PBEsol run on Cu2Te2Se in R-3m, rhombohedral finished: density of states within about 0.2 eV of the Fermi energy = 0.501 states/eV per atom
PBEsol run on In4AlPBi4 in I-4m2, tetragonal finished: density of states within about 0.2 eV of the Fermi energy = 0.069 states/eV per atom, G_VRH = 16.97 GPa, Young's modulus (Voigt–Reuss–Hill average) = 44.79 GPa, elastic modulus C11 = 66.63 GPa, elastic modulus C12 = 25.09 GPa, elastic modulus C13 = 33.29 GPa
rVV10 run on Ti2SSe2Te in P3m1 finished: density of states within about 0.2 eV of the Fermi energy = 0.408 states/eV per atom
HSE06 run on NbWSiC3 in P3m1, trigonal, (10-10) biaxial strain, ε = +1.6% finished: density of states within about 0.2 eV of the Fermi energy = 0.288 states/eV per atom, E_strain = 9.500 meV atom⁻¹, average of the two in-plane principal stresses (tension taken as positive) = 7.519 GPa
TPSS run on SrLaO4 in Cm, monoclinic, under biaxial strain of +2.25% in the (100) plane, other dimensions fixed (remark: doubtful: the average over energy may be far from the value at the Fermi level itself, and can even change the other way) finished: density of states within about 0.2 eV of the Fermi energy = 1.156 states/eV per atom
rVV10 run on NbCdBr4 in C2/m, on the lattice of NbCdI4 finished: density of states within about 0.2 eV of the Fermi energy = 0.742 states/eV per atom
HSE06 run on WMo3 in Cmmm, orthorhombic finished: density of states within about 0.2 eV of the Fermi energy = 0.437 states/eV per atom, mean Fermi speed = 7.786 10⁵ m/s
AM05 run on Sc4In2O in I4/mmm, tetragonal finished: density of states within about 0.2 eV of the Fermi energy = 0.579 states/eV per atom
AM05 run on Ti4ZnInN2 in P-6m2, hexagonal, -3% axial strain along [1-100] at fixed cross-section finished: density of states within about 0.2 eV of the Fermi energy = 0.469 states/eV per atom
HSE03 run on B2 rhodium aluminide, (110) biaxial strain, ε = -2% finished: density of states within about 0.2 eV of the Fermi energy = 0.191 states/eV per atom, mean Fermi speed = 7.277 10⁵ m/s, E_strain = 14.53 meV atom⁻¹, average of the two in-plane principal stresses (tension taken as positive) = -9.357 GPa
r²SCAN run on VIrCo in P63/mmc, -1.5% biaxial strain in the (0001) plane finished: density of states within about 0.2 eV of the Fermi energy = 0.679 states/eV per atom, E_strain = 11.86 meV atom⁻¹, average of the two in-plane principal stresses (tension taken as positive) = -10.44 GPa
PBEsol+U run on GdIr2Ga2 in I4/mmm, tetragonal finished: density of states within about 0.2 eV of the Fermi energy = 0.478 states/eV per atom, spin polarisation of the electronic states near the Fermi level = -6.30 %, highest spin magnetic moment among all atomic sites = 6.925 μ_B